With r2SCAN, we obtain for the 57Fe Mössbauer spectrum of AsFeP [#31] an isomer shift against α-iron (Fe) of 0.14 mm/s, a quadrupole splitting (Fe) of 1.97 mm/s, a field gradient Vzz (Fe) of 10.3 ×10²¹ V/m² and a field gradient's asymmetry (Fe) of 0.98.
Calculations on the 57Fe Mössbauer spectrum of Al12CoFe [#38] with r2SCAN yield an isomer shift against α-iron (Fe) of 0.16 mm/s, a quadrupole splitting (Fe) of 0.40 mm/s, a field gradient Vzz (Fe) of 2.31 ×10²¹ V/m² and a field gradient's asymmetry (Fe) of 0.43.
Calculations on the 57Fe Mössbauer spectrum of C18H10FeN6Pd [Pnnm] with r2SCAN+rVV10 yield an isomer shift against α-iron (Fe) of 0.27 mm/s, a quadrupole splitting (Fe) of -0.42 mm/s, a field gradient Vzz (Fe) of -2.30 ×10²¹ V/m² and a field gradient's asymmetry (Fe) of 0.80.
Calculations on the 57Fe Mössbauer spectrum of B4FeIr2Rh2Y2 [#69] with r2SCAN yield an isomer shift against α-iron (Fe) of 0.02 mm/s, a quadrupole splitting (Fe) of -0.45 mm/s, a field gradient Vzz (Fe) of -2.52 ×10²¹ V/m² and a field gradient's asymmetry (Fe) of 0.69.
Calculations on the 57Fe Mössbauer spectrum of FeK4P2S8 [#2] with r2SCAN+rVV10 yield an isomer shift against α-iron (Fe) of 0.41 mm/s, a quadrupole splitting (Fe) of 0.83 mm/s, a field gradient Vzz (Fe) of 4.92 ×10²¹ V/m², a field gradient's asymmetry (Fe) of 0.24 and a spin moment in atomic sphere (Fe) of 1.94 μB.
Calculations on the 57Fe Mössbauer spectrum of FePSe [#14] with r2SCAN yield an isomer shift against α-iron (Fe) of 0.17 mm/s, a quadrupole splitting (Fe) of -1.02 mm/s, a field gradient Vzz (Fe) of -6.01 ×10²¹ V/m² and a field gradient's asymmetry (Fe) of 0.32.
Calculations on the 57Fe Mössbauer spectrum of Rb2NaFeOF5 [I4mm] with r2SCAN yield an isomer shift against α-iron (Fe) of 0.20 mm/s, a quadrupole splitting (Fe) of -0.04 mm/s, a field gradient Vzz (Fe) of -0.25 ×10²¹ V/m², a field gradient's asymmetry (Fe) of 0.07 and a spin moment in atomic sphere (Fe) of 2.91 μB.
With r2SCAN+rVV10, we obtain for the 57Fe Mössbauer spectrum of Cl6FeGa [#8] an isomer shift against α-iron (Fe) of 0.31 mm/s, a quadrupole splitting (Fe) of 1.77 mm/s, a field gradient Vzz (Fe) of 9.28 ×10²¹ V/m², a field gradient's asymmetry (Fe) of 0.97 and a spin moment in atomic sphere (Fe) of 3.75 μB.
Calculations on the 57Fe Mössbauer spectrum of FeSeSn3 [#221] with r2SCAN yield an isomer shift against α-iron (Fe) of 0.18 mm/s and a quadrupole splitting (Fe) of 0.00 mm/s.
With r2SCAN, we obtain for the 57Fe Mössbauer spectrum of Fe2ZrSi [Fm-3m] an isomer shift against α-iron (Fe) of 0.23 mm/s and a quadrupole splitting (Fe) of 0.00 mm/s.
Calculations on the 57Fe Mössbauer spectrum of SrFeCoP2 [I-4m2] with r2SCAN yield an isomer shift against α-iron (Fe) of 0.15 mm/s, a quadrupole splitting (Fe) of -0.22 mm/s, a field gradient Vzz (Fe) of -1.31 ×10²¹ V/m² and a field gradient's asymmetry (Fe) of 0.00.
With r2SCAN, we obtain for the 57Fe Mössbauer spectrum of Al2Co2Fe2HfTi [#115] an isomer shift against α-iron (Fe) of 0.07 mm/s, a quadrupole splitting (Fe) of -0.06 mm/s, a field gradient Vzz (Fe) of -0.31 ×10²¹ V/m² and a field gradient's asymmetry (Fe) of 0.76.
Calculations on the 57Fe Mössbauer spectrum of FeH8Mg2Na2 [#55] with r2SCAN yield an isomer shift against α-iron (Fe) of 0.03 mm/s, a quadrupole splitting (Fe) of 0.51 mm/s, a field gradient Vzz (Fe) of 2.98 ×10²¹ V/m² and a field gradient's asymmetry (Fe) of 0.39.
With r2SCAN, we obtain for the 57Fe Mössbauer spectrum of As2FeIrRb [#119] an isomer shift against α-iron (Fe) of 0.48 mm/s, a quadrupole splitting (Fe) of 0.14 mm/s, a field gradient Vzz (Fe) of 0.82 ×10²¹ V/m², a field gradient's asymmetry (Fe) of 0.05 and a spin moment in atomic sphere (Fe) of 2.64 μB.
Calculations on the 57Fe Mössbauer spectrum of C24H40FeN2O4 [#2] with r2SCAN+rVV10 yield an isomer shift against α-iron (Fe) of 0.39 mm/s, a quadrupole splitting (Fe) of 1.88 mm/s, a field gradient Vzz (Fe) of 11.2 ×10²¹ V/m² and a field gradient's asymmetry (Fe) of 0.24.
With r2SCAN, we obtain for the 57Fe Mössbauer spectrum of UNpMnFe [F-43m] an isomer shift against α-iron (Fe) of -0.10 mm/s, a quadrupole splitting (Fe) of 0.00 mm/s and a spin moment in atomic sphere (Fe) of 2.55 μB.
Calculations on the 57Fe Mössbauer spectrum of B6FeY2 [#55] with r2SCAN yield an isomer shift against α-iron (Fe) of 0.25 mm/s, a quadrupole splitting (Fe) of 1.00 mm/s, a field gradient Vzz (Fe) of 5.61 ×10²¹ V/m² and a field gradient's asymmetry (Fe) of 0.66.
With r2SCAN+rVV10, we obtain for the 57Fe Mössbauer spectrum of C18H16FeNO3Re [P-1] an isomer shift against α-iron (Fe) of 0.41 mm/s, a quadrupole splitting (Fe) of 1.87 mm/s, a field gradient Vzz (Fe) of 11.2 ×10²¹ V/m² and a field gradient's asymmetry (Fe) of 0.12.
Calculations on the 57Fe Mössbauer spectrum of FeNb2PdSn2 [#122] with r2SCAN yield an isomer shift against α-iron (Fe) of -0.09 mm/s, a quadrupole splitting (Fe) of 0.14 mm/s, a field gradient Vzz (Fe) of 0.85 ×10²¹ V/m² and a field gradient's asymmetry (Fe) of 0.00.
Calculations on the 57Fe Mössbauer spectrum of C9H6FeO8 [P-1] with r2SCAN+rVV10 yield an isomer shift against α-iron (Fe) of -0.31 mm/s, a quadrupole splitting (Fe) of 0.46 mm/s, a field gradient Vzz (Fe) of 2.69 ×10²¹ V/m² and a field gradient's asymmetry (Fe) of 0.36.
With r2SCAN, we obtain for the 57Fe Mössbauer spectrum of FeNa4O6Zn [#5] an isomer shift against α-iron (Fe) of -0.23 mm/s, a quadrupole splitting (Fe) of 0.33 mm/s, a field gradient Vzz (Fe) of 1.74 ×10²¹ V/m², a field gradient's asymmetry (Fe) of 0.89 and a spin moment in atomic sphere (Fe) of 2.39 μB.
Calculations on the 57Fe Mössbauer spectrum of FeNiP6 [C2/m] with r2SCAN yield an isomer shift against α-iron (Fe) of -0.08 mm/s, a quadrupole splitting (Fe) of -0.44 mm/s, a field gradient Vzz (Fe) of -2.62 ×10²¹ V/m² and a field gradient's asymmetry (Fe) of 0.18.